Formula; Case; Functional; Remark; Result
film of Hf0.5Zr0.5O2 on SiO2-covered Si(001); "Zr atom (bonded to 6 O at 2.01 to 2.34 Å; 2.2 Å from the defect's centre; 3.1 Å into the amorphous Hf0.5Zr0.5O2 from the SiO2/Hf0.5Zr0.5O2 interface nearest the channel's lower face) at an O vacancy (charge 0; 0.9 Å into the amorphous Hf0.5Zr0.5O2 from the SiO2/Hf0.5Zr0.5O2 interface nearest the channel's lower face) in a stack"; PBEsol ΔSCF on HSE06 geometries; "atoms' shifts narrowly missed their lab check; one small model of the interface; a final state kept from drawing electrons into an empty level"; "Zr 3d core-electron binding energy shift (ΔCEBE), zeroed at the interior average of the amorphous Hf0.5Zr0.5O2 film without the defect -0.08 eV; Zr 3d core-level shift in the initial-state approximation, relative to the average for atoms inside the amorphous Hf0.5Zr0.5O2 in the absence of the defect 0.27 eV; total minus initial-state Zr 3d BE shift, both measured from the mean line inside the amorphous Hf0.5Zr0.5O2 with the defect absent -0.35 eV"
cubic Y2O3; defect pair of Zr substituting for Y and Al substituting for Y, charge -1, on the Y site with 6 O at 2.25 to 2.33 Å, atom: Zr with 6 O at 2.01 to 2.23 Å, part of the defect; HSE06 ΔSCF on r2SCAN geometries; such values missed their lab check, which had only other elements; Zr 3d XPS chemical shift vs. Zr on the Y site (q = +1) -0.86 eV